First-principles data

ordered CuIn0.5Ga0.5O2 (P-3m1) was studied in PBE, where its arithmetic mean of the Voigt and Reuss shear moduli equals 41.62 GPa, its Young's modulus (Voigt–Reuss–Hill average) equals 112.8 GPa, its elastic tensor component C11 equals 171.6 GPa, its elastic tensor component C12 equals 78.18 GPa and its elastic tensor component C13 equals 94.98 GPa.
Within r2SCAN, CoAg2Al3 (P3m1) (spin polarization neglected) (remark: doubtful: it includes the strain energy of another functional's geometry) is found to have an E − E(FM start) of -2.39 meV per Co atom.
Within PET-OMat-S (machine-learned potential), NiCu7 (C2/m) is found to have a ΔH_f of 0.00 eV/atom.
ZrNb4C2N3 (R3m) (-1.6% biaxial strain in the (0001) plane) was studied in PBEsol, where its volume equals 10.8 Å³ per atom.
AlB5N6 (Amm2) was studied in HSE06@PBE, where its calculated electronic band gap equals 4.66 eV.
Within r2SCAN+rVV10, ScBiSe2Te (R3m) is found to have a lowest zone-centre optic mode frequency (negative when imaginary) of 43.20 1/cm.
Hf3CN2 (P-3m1) was studied in PET-OMAD-S (machine-learned potential), where its ΔH_f equals -1.69 eV/atom.
Within PBE, a sheet of HfVSe2Te2 (uniaxial strain of -2% parallel to the shortest primitive vector) is found to have a magnetic moment per atom of 0.24 μB/atom.
ordered Al0.25Ga0.75N (P3m1) was studied in PBEsol, where its volume equals 11.1 Å³ per atom.
CdHgIn2Al2O8 (Pm) (-2.4% biaxial strain in the (001) plane) was studied in SCAN (remark: doubtful), where its reciprocal of the direction-averaged inverse hole effective mass equals 2.495 m₀.
breithauptite (nickel monoantimonide) (P6_3/mmc) was studied in LDA (remark: without LO-TO splitting), where its highest phonon wavenumber at q = 0 (without LO–TO splitting) equals 267 1/cm.
LiGa3 (Pm-3m) was studied in LDA (remark: doubtful), where its average Fermi velocity equals 13.01 10⁵ m/s.